HSE06 gives In<sub>4</sub>NP<sub>2</sub>As (Pmm2, No. 25) a calculated E<sub>gap</sub> of 0.00 eV.
LC-ωPBE predicts that ordered Mg<sub>0.5</sub>Zn<sub>0.5</sub>Se (Pmc2<sub>1</sub>, No. 26) has a calculated E<sub>gap</sub> of 7.63 eV.
vdW-DF-C09 predicts that PtNi<sub>4</sub> (I4/mmm, No. 139) has a calculated E<sub>gap</sub> of 0.00 eV.
HSE06 gives ordered Hf<sub>0.25</sub>Zr<sub>0.75</sub>O<sub>2</sub> (I-42m, No. 121) ((100) biaxial strain, ε = +1.5%) a calculated E<sub>gap</sub> of 5.65 eV.
SCAN+rVV10 predicts that Ba<sub>2</sub>CoZnN (P4/mmm, No. 123) has a calculated E<sub>gap</sub> of 0.00 eV.
r²SCAN gives cadmium hexafluorozirconate (CdZrF<sub>6</sub>) (P-31c, No. 163) ((0001) biaxial strain, ε = -1%) a calculated E<sub>gap</sub> of 6.57 eV.
LDA predicts that Ca<sub>2</sub>TiGeO<sub>6</sub> (I4/m, No. 87) has a calculated E<sub>gap</sub> of 3.13 eV.
rSCAN predicts that GaAl<sub>5</sub>P<sub>4</sub>As<sub>2</sub> (Cm, No. 8) has a calculated E<sub>gap</sub> of 1.90 eV.
HSE12s gives BaCa<sub>3</sub>Rh<sub>6</sub>Cu<sub>2</sub> (R3m, No. 160) (-2.4% axial strain in the [0001] direction) a calculated E<sub>gap</sub> of 0.00 eV.
GW (G0W0 from r2SCAN) predicts that C<sub>16</sub>H<sub>11</sub>IO (P1, No. 1) has a calculated E<sub>gap</sub> of 4.10 eV.
HSE06 gives TaMoSi<sub>2</sub>C<sub>4</sub> (P3m1, No. 156) (at 2 GPa) a calculated E<sub>gap</sub> of 0.00 eV.
HSE06 gives HgN<sub>2</sub> (C2/m, No. 12) a calculated E<sub>gap</sub> of 1.51 eV.
vdW-DF-cx predicts that Y<sub>3</sub>Ni<sub>2</sub>MnAl<sub>3</sub> (P-62m, No. 189) ((0001) biaxial strain, ε = -2.25%) has a calculated E<sub>gap</sub> of 0.00 eV.
LDA predicts that CsCrP<sub>2</sub>S<sub>7</sub> (C2, No. 5) has a calculated E<sub>gap</sub> of 0.93 eV.
GW (G0W0 from HSE06) predicts that NaHg2GaS4 (Fmm2) has a calculated E<sub>gap</sub> of 2.02 eV.
PBEsol predicts that Co<sub>3</sub>Pt<sub>4</sub>Cu<sub>5</sub> (P3m1, No. 156) has a calculated E<sub>gap</sub> of 0.00 eV.